Computed values

DFT-r2SCAN run on B4 OZn, In_Zn–Mg_Zn, net charge +1 e (remark: such values missed their lab check) finished: ΔE_B(O 1s) w.r.t. perfect bulk (initial-state approx., 1 atom, 1.2 Å from defect center) = 0.70 eV, ΔE_B(O 1s) w.r.t. perfect bulk (initial-state approx., 1 atom, 2.0 Å from defect center) = 0.32 eV, initial-state O 1s core-level binding-energy shift relative to the perfect crystal, averaged over 2 atoms 2.7 Å from the defect center = 0.85 eV, initial-state O 1s core-level binding-energy shift relative to the perfect crystal, averaged over 2 atoms 3.1 Å from the defect center = 0.07 eV, ΔE_B(O 1s) w.r.t. perfect bulk (initial-state approx., 1 atom, 3.5 Å from defect center) = 0.86 eV, ΔE_B(O 1s) w.r.t. perfect bulk (initial-state approx., 1 atom, 4.5 Å from defect center) = 0.32 eV
DFT-r2SCAN run on monoclinic HfO2 (P21/c), Zr_Hf–O_i, net charge +2 e (remark: such values missed their lab check) finished: initial-state O 1s core-level binding energy shift relative to the pristine crystal for an atom 2.9 Å from the defect center (higher value of 2 inequivalent site types at that distance) = 3.71 eV, ΔE_B(O 1s) w.r.t. perfect bulk (initial-state approx., 1 atom, 3.0 Å from defect center) = 0.33 eV, ΔE_B(O 1s) w.r.t. perfect bulk (initial-state approx., 1 atom, 3.1 Å from defect center) = 0.42 eV, ΔE_B(O 1s) w.r.t. perfect bulk (initial-state approx., 1 atom, 3.2 Å from defect center) = 0.43 eV, ΔE_B(O 1s) w.r.t. perfect bulk (initial-state approx., 1 atom, 3.3 Å from defect center) = 0.37 eV, ΔE_B(O 1s) w.r.t. perfect bulk (initial-state approx., 1 atom, 3.6 Å from defect center) = 0.54 eV